First-principles data

- MgGa3 in P63/mmc: PBEsol (remark: doubtful) density of electronic states g(E) within roughly 0.4 eV on either side of the Fermi level 0.402 states/eV per atom
- Be4NiSi in F-43m, Ge dopant on a Be site (Ge_Be), sublattice concentration 1/16: PBEsol (remark: doubtful) substitution energy 2.38 eV